Compound & Space group & System & Theory & Remark & Ionization energy [eV] \\
\hline
AlCu2BSe4(100) surface & I-4 & 10.8 Å film & HISS+SOC & - & 6.5 \\
Cd4HgS5 & Imm2 & (010) surface, 10.3 Å film & HSE06 hybrid DFT & - & 6.4 \\
In2SeS & Imm2 & free-standing 2D crystal, 1 layer & rVV10 & - & 6.3 \\
CdO & P63/m & (0001) surface, 5.6 Å film & DFT (PBEsol) & - & 5.7 \\
Bi3LiO4At2(110) surface & Amm2 & 4.0 Å film & r2SCAN+D3(BJ) & - & 5.3 \\
PtHf2Se3Te3 & - & free-standing 2D crystal & vdW-DF3-opt2 & - & 5.1 \\
Sr2ZrO4 & Pbam & (010) surface, 5.1 Å film & r2SCAN+rVV10 & - & 4.3 \\
TiHf3S4Se4 & Pm & free-standing 2D crystal, 1 layer & DFT-LDA & - & 5.9 \\
alpha-ZrNCl & Pmmn & sheet, 1 layer & r2SCAN+D3(BJ) & - & 6.8 \\
CdBeO2(110) surface & I-42d & 4.9 Å film & r2SCAN+rVV10 & - & 5.9 \\
Sn3S4Se2 & - & neutral Se-on-Sn antisite (next to 5 S and 1 Se) in a sheet, 27-atom cell & DFT (PBEsol) & - & 6.1 \\
Rb2VSe5 & C2 & (001) surface, 9.8 Å film & r2SCAN+rVV10 & not the ground state & 4.3 \\
SnGeBi4Te8 & P2/m & free-standing 2D crystal, 2 layers & rVV10 & - & 5.1 \\
PtHgCl6 & C2/m & free-standing 2D crystal, 1 layer & HSE06+D3 & - & 7.6 \\
K3H2F(100) surface & Immm & 9.7 Å film & SCAN+rVV10 & - & 3.7 \\
BaAl2S4 (barium aluminum sulfide) & - & (100)-oriented film, about 8 Å thick (on the ordered crystal's own axes), with Te for the outermost S & DFT (PBEsol) & - & 5.8 \\